At the DFT (r2SCAN) level, RhCoSrSi₂ in I4̄m2 shows a bulk modulus of 84 GPa.
At the DFT-PBE level, cubic perovskite TiLaO₃ (no spin) shows a bulk modulus of 183 GPa.
At the r²SCAN+rVV10 level, Ag₆Te in P4/mmm shows a bulk modulus of 81 GPa.
According to r²SCAN+rVV10, V₂Be₂KRbO₈ in P3̄m1 has a bulk modulus of 50 GPa.
At the DFT-PBE level, YLaN₂ in R3̄m shows a bulk modulus of 138 GPa.
At the r²SCAN+rVV10 level, NbCsBr₆ in C2/c shows a bulk modulus of 15 GPa.
According to DFT (r2SCAN), HgBaO₂ in R3̄m has a bulk modulus of 52 GPa.
According to DFT (r2SCAN), CoFeLaB₂ in I4̄m2 has a bulk modulus of 141 GPa.
At the DFT (r2SCAN) level, Pd2PbSn3 in Fmm2 shows a bulk modulus of 86 GPa.
At the DFT (r2SCAN) level, ZrSiSe in P4/nmm shows a bulk modulus of 73 GPa. When it is measured, the bulk modulus is 80 GPa (tetragonal P4/nmm, 298 K, Birch-Murnaghan fit, B0' = 16, high-pressure synchrotron XRD).
According to r²SCAN+rVV10, monoclinic LiBO₂ (no spin) has a bulk modulus of 63 GPa.
According to DFT-PBE, cubic Ti₃Sb has a bulk modulus of 119 GPa.
At the DFT-PBE level, ZnPtPd in Pnma shows a bulk modulus of 171 GPa.
At the DFT-PBE level, V₇B₁₀P₂ in P6̄m2 shows a bulk modulus of 258 GPa.
According to DFT (r2SCAN), ThCr2Si2-type Ir₂YSi₂ has a bulk modulus of 188 GPa.
According to r²SCAN+rVV10, Tl2Ag3InTe4 in Pmn21 has a bulk modulus of 35 GPa.
At the DFT (r2SCAN) level, V₂LiB₆ in P6/mmm shows a bulk modulus of 182 GPa.
At the DFT (r2SCAN) level, Ti₂Mg₂C in P3̄m1 shows a bulk modulus of 84 GPa.
At the DFT-PBE level, AlYF₆ in Fm3̄m (no spin) shows a bulk modulus of 91 GPa.
According to r²SCAN+rVV10, CsAlTi2O6 in P-1 has a bulk modulus of 83 GPa.
At the DFT (r2SCAN) level, Heusler InHfPd₂ shows a bulk modulus of 160 GPa.
According to DFT (r2SCAN), BaPt2Pb in P63/mmc has a bulk modulus of 63 GPa.
According to DFT (r2SCAN), Th₂C in Pmmn has a bulk modulus of 74 GPa.
At the DFT-PBE level, Au₅Mg₃Gd₂ in I4/m shows a bulk modulus of 78 GPa.